crystal; space group; system; functional; remark; result
BiIn3S6; P21/m; -; DFT-PBEsol; without LO-TO splitting; highest zone-center phonon 333 cm⁻¹
LaRhGa3; I4mm; (100) facet, thickness t = 8.6 Å; r2SCAN+SOC; -; density of states within about 0.2 eV of the Fermi level 0.551 states/eV per atom
KCdSbCl6; P312; -; DFT-PBEsol; -; "elastic constant C33 12.66 GPa; elastic constant C44 6.09 GPa; Poisson's ratio (Hill average) 0.331; longitudinal speed of sound in a polycrystal 2.732 km/s; transverse speed of sound in a polycrystal 1.373 km/s; elastic Debye temperature 146.7 K"
Y8C4Bi; C2/m; (110) facet, thickness t = 10.4 Å; optB88-vdW; -; density of states within about 0.2 eV of the Fermi level 0.770 states/eV per atom
Mg2HgSe3; Cc; (010) facet, thickness t = 6.4 Å; DFT-r2SCAN; -; electron affinity 3.85 eV
CaTiNbIr2; I-4m2; neutral v_Ca center, 25-atom supercell, referenced to the pure elements; MACE-MPA-0 (machine-learned potential); -; formation energy 2.99 eV
YCuP; I41md; (110) facet, thickness t = 4.1 Å; DFT (LDA); -; density of states within about 0.2 eV of the Fermi level 0.573 states/eV per atom
MnFe3Co; Imm2; (110) surface, 4.0 Å film; mBEEF; doubtful; work function 4.75 eV
famatinite-type Cu3SbSe4; -; Pd_Sb center, 1 in every 4 substituted; optB86b-vdW; -; density of states within about 0.4 eV of the Fermi level 0.451 states/eV per atom
Pt5Pd3; P4/mmm; neutral Pt vacancy (site 2 of 3), 32-atom cell, Pt-rich; r2SCAN+SOC; doubtful: it includes the strain energy of another functional's geometry; formation energy 0.83 eV
La9ScSn2; P4/mmm; neutral v_La center (site 4 of 4), 24 atoms per supercell; DFT-PBEsol; -; density of states within about 0.4 eV of the Fermi level 1.315 states/eV per atom
Zr2WTiTe8; C2/m; sheet, 1 layer; r2SCAN+rVV10; -; work function 4.84 eV
Rh5Cu; P4/mmm; (101) facet, thickness t = 10.4 Å; DFT-r2SCAN; -; density of states within about 0.2 eV of the Fermi level 1.411 states/eV per atom
Lu4NiGa12; Im-3m; -; DFT-r2SCAN; -; lattice constant a 8.390 Å
W2CoNi2Si4; Imm2; -; PET-OMat-S (machine-learned potential); -; formation energy -0.06 eV per atom
IrRh2Al8; P1; -; vdW-DF-cx; -; density of states within about 0.4 eV of the Fermi level 0.338 states/eV per atom
cubic rubidium hexafluorotitanate; -; neutral Ti_i center, 36 atoms per supercell; DFT-r2SCAN; -; largest shift of a host atom 0.247 Å
Zr4AuAg; P4/mmm; (110) surface, 9.2 Å film; r2SCAN+D3(BJ); -; surface energy 2.14 J/m²
L12 TiPt3; Pm-3m; Sc substituting for Pt, 3.7% Sc; DFT-r2SCAN; -; "lattice constant a 3.933 Å; mean distance from the doped site to its 12 nearest neighbours 2.814 Å; change in volume per atom 0.913 %"
LaZrSbO6; P312; N_O center, with 5.56% nitrogen; DFT-PBEsol; -; calculated gap between filled and empty levels 0.651 eV
MnCo5Ni4; Pmmm; -; SevenNet-0 (machine-learned potential); -; formation energy 0.03 eV per atom
MgZn3Te4; Amm2; Au_Zn center (site 2 of 2), 1 in every 12 substituted; PET-OMat-S (machine-learned potential); -; substitution energy 1.03 eV
calcium tungsten oxide; C2/c; Re_W center, 1 in every 4 substituted; DFT-HSE06; doubtful; substitution energy 3.06 eV
FeRhPdZn; F-43m; (110) facet, thickness t = 6.3 Å; DFT-HSE06; -; magnetic moment 1.08 μB per atom
TaSn2S3Se3; Cm; -; PET-OMAD-S (machine-learned potential); doubtful: it includes the strain energy of another functional's geometry; formation energy -0.54 eV per atom
NbCoP; Pnma; (100) facet, thickness t = 6.1 Å; DFT-HSE06; doubtful: it includes the strain energy of another functional's geometry; surface energy 2.90 J/m²
NbIr; Pmma; Au_Nb center (site 2 of 2), 1 in every 12 substituted; DFT (LDA); -; density of states within about 0.4 eV of the Fermi level 0.776 states/eV per atom
NbV2W3Mo6; Cmmm; -; DFT-HSE06; -; density of states within about 0.4 eV of the Fermi level 0.425 states/eV per atom
platinum ditelluride; P63mc; 2D form, 2-layer; DFT (LDA); -; density of states within about 0.2 eV of the Fermi level 0.343 states/eV per atom
Nb2W2S7Se; P3m1; -; r2SCAN+D3(BJ); -; "lattice constant a 3.260 Å; lattice constant c 24.71 Å"
Ga3Al2NP4; -; slab model of the (010) surface, film thickness ~8 Å, plane indexed on the ordered lattice, As replacing the outermost P atoms; DFT (LDA); -; ionization energy 5.47 eV
LiTiRhPb; F-43m; -; MACE-MPA-0+D3(BJ) (machine-learned potential); -; volume 15.6 Å³ per atom